Calculated properties

GaLaB2O6 in R-3, no. 148, same cell size and shape as YGaB2O6; GGA-PBEsol; electron effective mass 1.30 m_e
IrKSe2 in P-3m1, no. 164; GAM; electron effective mass 0.37 m_e
Ga2Te5 in I4/m, +3% uniaxial strain along [100]; mBJ (remark: doubtful); electron effective mass 0.25 m_e
CaPS3 in R-3, no. 148; rev-vdW-DF2; electron effective mass 0.94 m_e
C6H6INO in P2_1, no. 4, 1 GPa; r²SCAN+rVV10+SOC (remark: doubtful); electron effective mass 3.89 m_e
chlorogermane in Cmc2_1, no. 36; r²SCAN+D3(BJ); electron effective mass 0.56 m_e
C6F8O4 in P-1, no. 2; HSE06+D3 (remark: doubtful); electron effective mass 5.02 m_e
K2PdS2 in Pbam; r²SCAN; electron effective mass 0.82 m_e
oxammite (C2H10N2O5), 8 GPa; rVV10; electron effective mass 1.49 m_e
krypton in P6_3/mmc, no. 194; r²SCAN+D3(BJ); electron effective mass 0.47 m_e [experimental value: Kr (solid, Fm-3m): electron mass 0.5 m_e (from Wannier series of methyl iodide impurity, impurity absorption spectra)]
C8H6O4S2W in P-1, at 2 GPa; optB86b-vdW; electron effective mass 2.97 m_e
CuGdSTe in R-3m, no. 166, [0001] axis strained uniaxially by -1%; GGA-PBEsol (remark: doubtful); electron effective mass 8.01 m_e